| crystal | space group | system | theory | remark | result |
|---|---|---|---|---|---|
| monoclinic Ga2Ca3Ge4 | C2/m | (010) surface plane, 6.1 Å film | DFT-r2SCAN | - | surface energy γ 0.9 J m⁻² |
| orthorhombic SnCaO3 | Pnma | (100) surface plane, 8.5 Å film | N12 | doubtful: it includes the strain energy of another functional's geometry | surface energy γ 1.3 J m⁻² |
| hexagonal CuNiLa2Ge2 | P-6m2 | (11-20) surface plane, 4.2 Å film | HISS+SOC | - | WF 3.8 eV |
| tetragonal MoTa6 | I4/mmm | - | DFT-PBEsol | - | computed VBM–CBM gap 0.0 eV |
| PtNiCu2Al6 | Cm | Mn substituting for Pt, 1 in 4 | r2SCAN+rVV10 | doubtful: it includes the strain energy of another functional's geometry | substitutional energy 2.5 eV |
| TlI3 | Pnma | (001) surface, 14.4 Å film | PET-MAD-S 1.6 (machine-learned potential) | - | surface energy γ 0.1 J m⁻² |
| BaAgAuSnSe4 | C2 | neutral Ag vacancy, 32-atom cell, from the pure elements | PET-OMat-S (machine-learned potential) | - | defect formation enthalpy ΔHf 0.4 eV |
| tetragonal Rh2FeTi3 | P4/mmm | (101) surface plane, 5.6 Å film | DFT-PBEsol | doubtful | DOS within ~0.2 eV of EF 0.710 states/eV per atom |
| hexagonal Bi3Se3O | P63/m | O-site H, 1 in 4 | DFT-HSE06 | - | substitutional energy 3.3 eV |
| tetragonal AlCoNb | I4mm | Nb-site Mn, 1 in 9 | DFT-HSE06 | doubtful: it includes the strain energy of another functional's geometry | substitutional energy 0.8 eV |
| Ca2AgO6I | R3 | - | DFT-HSE06 | doubtful | computed largest gap near EF 2.881 eV |
| hexagonal Rh3Ru | P63/mmc | (0001) surface plane, 8.6 Å film | DFT-r2SCAN | - | surface energy γ 2.3 J m⁻² |
| monoclinic ordered GaSe0.75S0.25 | C2/m | - | HSE06+D3(BJ) | - | computed largest gap near EF 1.836 eV; computed E_gap (HOMO-LUMO) 1.836 eV |
| tetragonal PtU2C2 | I4/mmm | - | CHGNet 0.3.0 (machine-learned potential) | - | average volume per atom 15 A^3/atom |
| Ti4Ir4Si3Ge | Pm | - | DFT-HSE06 | doubtful: the cells may differ in a second way, such as a distortion that only some of them made, so their differences needn't come from the stated change | enthalpy of formation -1.1 eV/atom |
| Au2Ni4Si7 | - | slab cut parallel to the (001) plane, about 8 Å thick, with Pd for the outermost Ni | DFT-PBEsol | - | mean NN distance 2.343 Å; separation of the outermost nuclei along the surface normal 6.369 Å; distance from a substituted site to the nearest host atom in the film 2.354 Å |